Simulation summary

DFT (r2SCAN) gives Ba2LuIrO6 [Fm-3m] a −ΔE_rxn for CO2 uptake of 1.50 eV per molecule and a CO2 mass uptake (step 1) of 7.5 %.
DFT (PBE) predicts that 2H-barium manganite [P6_3/mmc] (species: CO2, start: crystal) has a −ΔE_rxn for CO2 uptake of 1.08 eV per molecule and a CO2 mass uptake (step 1) of 11.0 %.
DFT (r2SCAN) gives MoSr3O6 [R-3] (species: CO2) a −ΔE_rxn for CO2 uptake of 2.38 eV per molecule and a CO2 mass uptake (step 1) of 19.4 %.
DFT (r2SCAN) gives PuCaBa2O6 [P2_1/c] a −ΔE_rxn for CO2 uptake of 1.90 eV per molecule and a CO2 mass uptake (step 1) of 9.0 %.